Computed values

With RPBE, we obtain for a vacancy on the hcp Ru(112̄1) surface (bulk-truncated surface) (remark: the same calculation in r2SCAN missed its lab check on pure metals' adatoms; this ideal face wouldn't be stable in equilibrium; the path runs obliquely to this direction) a diffusion barrier Em along [11̄0] of 1.13 eV and a diffusion barrier Em perpendicular to [11̄0] of 1.13 eV.
Calculations on a Sb_Al center in wurtzite aluminum nitride [P6₃mc] (defect charge of +2) with r²SCAN yield a d_Sb–N (3 nearest N) of 1.98 Å, a spring constant along the Sb–N axis for each of the 3 nearest N atoms of 16.9 eV/Å², a 4th shortest Sb–N interatomic distance of 2.00 Å and a bond-stretching force constant k between Sb and its 4th closest N atom of 14.9 eV/Å².